Computed values

Within HSE06, GePb5Sn2 in Cmm2 (+1% biaxial strain parallel to (001)) is found to have an electronic DOS in a window of about ±0.2 eV centered on the Fermi energy of 0.147 states/eV per atom, an elastic strain energy of 1.092 meV atom⁻¹ and a mean in-plane normal stress in the tension-positive convention of 0.477 GPa.

Sc3AuGa2AlGe2 in Amm2 was studied in r²SCAN, where its electron-phonon coupling strength λ equals 0.689 and its electron mean free path (EMFP) at 300 K equals 2.918 nm.

Ta3NbW2Ag2 in Pmm2 was studied in PBEsol, where its B0 equals 202 GPa.

Within PET-MAD-S 1.6 (machine-learned potential), AlInSe2SrTe2 in Pnc2 is found to have a polycrystalline shear modulus in the Voigt-Reuss-Hill approximation of 14.98 GPa, an isotropic Young's modulus in the Voigt–Reuss–Hill (VRH) scheme of 37.75 GPa, a highest phonon frequency at q = 0 for the cell used in the calculation of 363.2 cm-1, an enthalpy of mixing ΔH_mix from the P4/nbm end members SrInAlTe4 and SrInAlSe4 of 21.50 meV atom⁻¹, a Voigt-Reuss-Hill Poisson ratio ν_VRH of 0.260 and a polycrystalline longitudinal sound velocity of 3.127 km s⁻¹.

beta-Sn in I41/amd was studied in r²SCAN, where its a equals 5.865 Å, its unit-cell parameter c equals 3.206 Å, its mass per unit volume equals 7.150 g/cm^3, its mean nearest-neighbour distance equals 3.040 Å, its minimum first-shell coordination distance d_min of Sn equals 3.040 Å and its maximum first-shell Sn–neighbour separation r_max equals 3.206 Å. In the lab, Sn (I41/amd) shows a = 5.831, c = 3.182 Å (βSn, in Ni-P-Sn multiphase sample, may dissolve Ni, XRD) and a density of 7.28 g/cm³ (white tin, 293 K).

GeIn2MgN4 in I-4 was studied in PBEsol, where its atomic volume equals 14 Å³/atom.

the Hf-Ag compound HfAg2 in P6/mmm was studied in PET-MAD-S 1.6 (machine-learned potential), where its polycrystalline shear modulus in the Voigt-Reuss-Hill approximation equals 36.73 GPa, its isotropic Young's modulus in the Voigt–Reuss–Hill (VRH) scheme equals 100.3 GPa, its second-order elastic constant C11 equals 191.9 GPa, its second-order elastic constant C12 equals 111.8 GPa, its second-order elastic constant C13 equals 75.76 GPa and its second-order elastic constant C33 equals 209.9 GPa.

TiWC2 (titanium tungsten carbide) in R3m was studied in r²SCAN, where its calculated electronic band gap equals 0.0 eV.

the V-Ta-Nb compound VTaNb in P3m1 was studied in PET-OMat-S (machine-learned potential), where its lowest zone-centre optic mode frequency (negative when imaginary) equals 99.52 cm-1.

the La-Sc-In compound LaSc2In3 in P4/mmm was studied in r2SCAN+SOC, where its electronic DOS in a window of about ±0.4 eV centered on the Fermi energy equals 0.705 states/eV per atom.

Within AM05, CHf4N in Cmmm is found to have an atomic volume of 15 Å³/atom.

Mn2PtB2 (manganese platinum boride) in Cmmm was studied in mBEEF, where its magnetic moment equals 1.4 Bohr magnetons per atom.

the Ta-Nb-W-Mo compound TaNbWMo in P4mm was studied in optB88-vdW, where its electronic DOS in a window of about ±0.2 eV centered on the Fermi energy equals 0.607 states/eV per atom and its Fermi-surface average of vF equals 7.201 10⁵ m/s.

Ge4Te7Se in P3m1 was studied in LDA, where its electronic DOS in a window of about ±0.4 eV centered on the Fermi energy equals 0.555 states/eV per atom and its highest phonon frequency at q = 0 for the cell used in the calculation equals 175.5 cm-1.

AlHO3Sr2 in I4mm (at p = 6 GPa) was studied in r2SCAN+rVV10, where its calculated electronic band gap equals 4.3 eV.

Al2SeTe3Zn in P1 (-2.25% strain along [001], no Poisson relaxation) was studied in vdW-DF-C09, where its calculated electronic band gap equals 1.7 eV.

Within r²SCAN, the Ru-Ni compound Ru5Ni in P-6m2 is found to have a lowest zone-centre optic mode frequency (negative when imaginary) of 81.61 cm-1.

Within PBEsol, Re2GaC in R3m is found to have a formation energy per atom of 0.3 eV per atom.

Within r²SCAN, chalcopyrite P2SnZn is found to have an atomic volume of 23 Å³/atom.

Within PBEsol, Li2InAlTe4 (lithium indium aluminum telluride) in I-4 is found to have a reciprocal of the direction-averaged inverse hole effective mass of 0.436 m_0, a polycrystalline shear modulus in the Voigt-Reuss-Hill approximation of 11.34 GPa, an isotropic Young's modulus in the Voigt–Reuss–Hill (VRH) scheme of 29.93 GPa, a second-order elastic constant C11 of 37.08 GPa, a second-order elastic constant C12 of 20.01 GPa and a second-order elastic constant C13 of 24.30 GPa.

Within PBEsol, Zr3VIn2C2 (zirconium vanadium indium carbide) in P3m1 is found to have a bulk resistivity at room temperature of 26 μΩ-cm.

CsSbTe2 in R3m was studied in OFR2, where its electron effective mass equals 0.16 m_0.

CaPb2MoO6 (calcium lead molybdenum oxide) in C2/m was studied in PET-OMat-S (machine-learned potential), where its polycrystalline shear modulus in the Voigt-Reuss-Hill approximation equals 36.85 GPa, its isotropic Young's modulus in the Voigt–Reuss–Hill (VRH) scheme equals 98.14 GPa, its Voigt-Reuss-Hill Poisson ratio ν_VRH equals 0.332, its polycrystalline longitudinal sound velocity equals 4.458 km s⁻¹, its transverse elastic wave velocity in the polycrystal equals 2.238 km s⁻¹ and its elastic Debye temperature θD equals 305.8 K.

Ba2F2OSe2V2 in I4/mmm (uniaxial strain ε = +1.5% along [100]) was studied in r²SCAN (remark: not the ground state), where its lowest zone-centre optic mode frequency (negative when imaginary) equals 71.72 cm-1.